Calculated properties

Sr₂Ca₂SbBiO (I4mm), under uniaxial strain of +2% in the [001] direction, other dimensions fixed / MACE-MPA-0 (machine-learned potential) / energy difference ΔE with respect to the unstrained lattice: 2.879 meV per atom / uniaxial stress σ (positive in tension): 1.560 GPa
CsH2I (Pmmn), +2.4% biaxial strain in the (001) plane, other dimensions held / DFT-PBEsol / energy difference ΔE with respect to the unstrained lattice: 2.109 meV per atom / mean in-plane stress (negative in compression): 0.438 GPa